DFT results

Crystal, System, Theory, Remark, Hirshfeld moment of Hf [μB], Net spin moment [μB]
one Hf atom on free-standing monolayer 1H-MoTe2 with one Mo vacancy, where it lands, r2SCAN+rVV10, the spin state depends on the k-mesh, 0.00, 0.0